Calculated properties

Ba2I6Sr (space group Immm, orthorhombic) | r2SCAN+rVV10 | density 4.58 g cm⁻³ | cohesive energy 3.68 eV atom⁻¹
I5In2La (space group Amm2, orthorhombic) | HSE06+D3 | net magnetization 0.0 Bohr magnetons per atom
AsCsNa2 (space group Fm-3m, cubic) | HSE06 | theoretical smallest direct gap 1.21 eV
LiSbSi2O6 (space group Pbcn) | r2SCAN | density 3.65 g cm⁻³ | energy above the convex hull of competing phases 27 meV/atom | cohesive energy 5.56 eV atom⁻¹
Rb2AuP (space group Cmcm) | r2SCAN+rVV10 | static ε_r 11
CsLiO (space group Cmce) | G0W0 with spin-orbit coupling | theoretical energy gap 4.3 eV
Br6Ge2Pb (space group P-31m, trigonal) | r2SCAN+rVV10 | net magnetization 0.0 Bohr magnetons per atom
GeInSe (space group R-3m, rhombohedral) | r2SCAN+rVV10 | atomic volume 27 Å³ per atom